With r2SCAN, we obtain for the (001) facet of Pt₂PdSi in I4/mcm, no. 140 a surface energy of 1.71 J/m².
Calculations on the (112) facet of Li₂BeO₂ in I4̄2d, no. 122 with r2SCAN yield a surface energy of 0.79 J/m².
Calculations on the (100) surface of CeP in Fm-3m with r2SCAN+rVV10 yield a surface energy of 1.07 J/m².
With r2SCAN, we obtain for the (110) facet of ThRh₂B₂C in I4/mmm, no. 139 a surface energy of 1.98 J/m².